| crystal | space group | case | method | remark | energy of formation [eV] |
|---|---|---|---|---|---|
| ordered Ge0.25Si0.75 | Pm, monoclinic | neutral Si vacancy defect (site 9 of 9), supercell of 24 atoms, under germanium-rich conditions | MACE-MPA-0 (machine-learned potential) | - | 2.5 |
| Ga4Al3Sb7 | R3m, rhombohedral | neutral Ga on the Sb site (site 7 of 7), 42-atom supercell, referenced to the pure elements | DFT-LDA | doubtful: it includes the strain energy of another functional's geometry | 1.6 |
| HfSnO4 | Cm, monoclinic | neutral Sn vacancy defect (site 2 of 2), 36-atom supercell, referenced to the pure elements | r2SCAN meta-GGA | doubtful: it includes the strain energy of another functional's geometry | 12.8 |
| In3GaTeSe3 | P3m1, trigonal | neutral Se vacancy defect (site 3 of 3), 32-atom supercell, referenced to the pure elements | DFT-LDA | doubtful: it includes the strain energy of another functional's geometry | 2.6 |